| compound | space group | system | theory | N(E) within ~0.4 eV of EF [states/eV per atom] |
|---|---|---|---|---|
| μ-Nb7Co6 | - | +1% [0001] uniaxial strain, lateral dimensions fixed | MS2 | 0.974 |
| AlB5P6 | Amm2 | at 3 GPa | GFN1-xTB (tight binding) | 0.101 |
| orthorhombic ZrVP | Pnma, no. 62 | biaxially strained by -0.5% in the (100) plane | PBE | 0.507 |
| rhombohedral B13P2 | R-3m, no. 166 | under an applied pressure of 8 GPa | SCAN | 0.185 |